Within PBE, Fe3Co4Ni2Sn3 (P-3m1) is found to have a magnetic moment of 1.2 μB per atom.